Simulation summary

We ran r2SCAN+rVV10 on Si3N4(11-20) [P63/m] on top of Ag2SO4(111) [Fddd] and found that its work of separation is 2.34 J/m², its shortest distance across is 1.68 Å and its interface dipole is 1.77 eV.
When BN(0001) [P63/mmc] on top of CuInS2(101) [I-42d] is calculated with r2SCAN+rVV10, the work of separation is 0.242 J/m², the shortest distance across is 3.03 Å and the interface dipole is -0.230 eV.
We ran r2SCAN+rVV10 on Bi4Se3(0001) [R-3m] on top of C(0001) [P63/mmc] and found that its work of separation is 0.300 J/m², its shortest distance across is 3.84 Å and its contact potential is 0.112 eV.
We ran r2SCAN+rVV10 on Zn(10-10) [P63/mmc] on top of HfO2(110) [Pca21] (remark: this method failed a lab check: work of separation) and found that its work of separation is 1.17 J/m².